* Zn at the Σ9 (114)[1$\bar{1}$0] symmetric tilt boundary in face-centred cubic Rh, dopant on Rh site, 3.26 dopant atoms/nm²: r2SCAN meta-GGA shortest Zn-Zn distance 2.69 Å, shortest Zn-Rh distance 2.73 Å, Bader charge of the Zn solute 0.48 e, expansion normal to the boundary, relative to the clean one 0.04 Å